r2SCAN with HSE06 band edges gives InAlAs<sub>2</sub> (001) covered by Pd<sub>2</sub>Ga (remark: this method failed its lab check) an n-type SBH of 0.54 eV and a p-type SBH of 0.82 eV.